MACE-MPA-0 (machine-learned potential) predicts that a (11-20)-oriented surface of LaCrAs2 [No. 166] (slab thickness = 8.0 Å) has a surface formation energy of 0.9 J m-2.
HSE06 gives the (110) surface of Ta3Mo4Cr [P4/mmm] (6.7 Å film) (remark: doubtful: it includes the strain energy of another functional's geometry) a surface formation energy of 3.2 J m-2.
WC gives the (11-20) surface of Sr2Ca4La [P3m1] (9.7 Å film) (remark: doubtful: it includes the strain energy of another functional's geometry) a surface formation energy of 0.7 J m-2.
r²SCAN+SOC predicts that the (101) surface of Nb5W4Al [P4/mmm] (12.7 Å film) (remark: doubtful: it includes the strain energy of another functional's geometry) has a surface formation energy of 3.2 J m-2.
PBEsol gives a (100)-oriented surface of Rh3Al [No. 139] (slab thickness = 5.7 Å) a surface formation energy of 2.6 J m-2.
HSE06 predicts that the (001) surface of Ta3W2C5 [Immm] (15.5 Å film) (remark: doubtful: it includes the strain energy of another functional's geometry) has a surface formation energy of 2.7 J m-2.
r2SCAN gives a (100)-oriented surface of LiMgBN2 [No. 119] (slab thickness = 11.3 Å) a surface formation energy of 0.8 J m-2.
PBEsol gives the (110) surface of Hf5Se4 [I4/m] (14.6 Å film) a surface formation energy of 0.7 J m-2.
LDA predicts that a (100)-oriented surface of Al2S3 [No. 12] (slab thickness = 14.9 Å) has a surface formation energy of 0.4 J m-2.
r2SCAN predicts that a (11-20)-oriented surface of Cd2HgSSe2 [No. 156] (slab thickness = 4.3 Å) has a surface formation energy of 0.3 J m-2.
PBEsol predicts that a (110)-oriented surface of RuPtNi2Al4 [No. 99] (slab thickness = 8.5 Å) has a surface formation energy of 1.8 J m-2.
HSE06 gives a (100)-oriented surface of YHOSe [No. 11] (slab thickness = 10.3 Å) a surface formation energy of 0.5 J m-2.
r2SCAN predicts that a (11-20)-oriented surface of MoRuGe [No. 187] (slab thickness = 6.3 Å) has a surface formation energy of 2.3 J m-2.
r2SCAN predicts that a (10-10)-oriented surface of V3Cr3Ge2 [No. 155] (slab thickness = 3.8 Å) has a surface formation energy of 2.5 J m-2.
r²SCAN+SOC predicts that a (110)-oriented surface of TaWMoSi6 [No. 107] (slab thickness = 9.1 Å) (remark: doubtful: it includes the strain energy of another functional's geometry) has a surface formation energy of 2.3 J m-2.
MACE-MPA-0 (machine-learned potential) gives a (100)-oriented surface of AgSO4 [No. 82] (slab thickness = 11.7 Å) a surface formation energy of 0.0 J m-2.
r2SCAN gives a (010)-oriented surface of Y4N2Te3 [No. 12] (slab thickness = 6.1 Å) a surface formation energy of 1.0 J m-2.
HSE06 predicts that a (11-20)-oriented surface of AgGaTe2 [No. 160] (slab thickness = 8.9 Å) (remark: doubtful: it includes the strain energy of another functional's geometry) has a surface formation energy of 0.1 J m-2.
PBEsol predicts that a (100)-oriented surface of IrPt3 [No. 129] (slab thickness = 4.1 Å) has a surface formation energy of 2.6 J m-2.
HISS predicts that the (010) surface of AgCu3Au4Sn4 [C2/m] (19.6 Å film) (remark: doubtful: it includes the strain energy of another functional's geometry) has a surface formation energy of 0.9 J m-2.
MACE-MPA-0 (machine-learned potential) gives a (110)-oriented surface of V3Mo [No. 225] (slab thickness = 6.4 Å) a surface formation energy of 2.6 J m-2.
r2SCAN predicts that a (110)-oriented surface of AgCu4 [No. 129] (slab thickness = 7.6 Å) (remark: doubtful: this method may have relaxed the cell to another structure than the given one) has a surface formation energy of 1.4 J m-2.
HSE06 predicts that a (100)-oriented surface of V4Ru4Ir5 [No. 87] (slab thickness = 9.7 Å) (remark: doubtful: it includes the strain energy of another functional's geometry) has a surface formation energy of 3.4 J m-2.
r²SCAN+rVV10 gives the (100) surface of CoNi2Zn [I4/mmm] (5.3 Å film) a surface formation energy of 2.3 J m-2.
PBEsol gives a (010)-oriented surface of Mg2Zn3S4Se [No. 8] (slab thickness = 5.9 Å) a surface formation energy of 0.6 J m-2.
EAM (force field) gives a (10-10)-oriented surface of MoCo5 [No. 189] (slab thickness = 15.1 Å) a surface formation energy of 2.1 J m-2.
optB88-vdW gives a (110)-oriented surface of Ta3NbC [No. 12] (slab thickness = 12.5 Å) (remark: doubtful: it includes the strain energy of another functional's geometry) a surface formation energy of 3.2 J m-2.
HSE06 gives the (10-10) surface of Mg2Tl [P-62m] (21.1 Å film) (remark: doubtful: it includes the strain energy of another functional's geometry) a surface formation energy of 0.6 J m-2.
N12 gives the (100) surface of CuHfP2 [P4/nmm] (10.6 Å film) (remark: doubtful: it includes the strain energy of another functional's geometry) a surface formation energy of 1.6 J m-2.
WC gives a (110)-oriented surface of MoMn2Ga [No. 123] (slab thickness = 4.2 Å) (remark: doubtful: it includes the strain energy of another functional's geometry) a surface formation energy of 2.0 J m-2.
PET-OMat-S (machine-learned potential) predicts that a (11-20)-oriented surface of Ni3Cu [No. 166] (slab thickness = 4.9 Å) has a surface formation energy of 2.3 J m-2.
r2SCAN gives the (101) surface of Ti4RuPd [P4/mmm] (11.7 Å film) a surface formation energy of 2.4 J m-2.